Simulation summary

- CuRhTeSe3 [P-1]: r2SCAN energy of formation -0.29 eV per atom
- Cu9Ga8Sr2 [R-3m, No. 166]: r2SCAN energy of formation -0.19 eV per atom
- C2K2O6Zn [R-3m, No. 166]: r2SCAN+rVV10 energy of formation -1.80 eV per atom
- Cs4PtCN2 [C2/m]: r2SCAN energy of formation -0.37 eV per atom
- AgCl2Cs [I4/mcm, No. 140]: r2SCAN+rVV10 energy of formation -1.48 eV per atom
- Cl5OReTl [C2, No. 5]: r2SCAN+rVV10 energy of formation -1.12 eV per atom
- KMnO4 [I41/a, No. 88], spin-restricted: PBE energy of formation -1.55 eV per atom [experiment: KMnO4 (Pnma): formation enthalpy -813.4 kJ/mol (298 K)]
- Mo5Na2O14 [Immm, No. 71], spin-restricted: r2SCAN energy of formation -2.10 eV per atom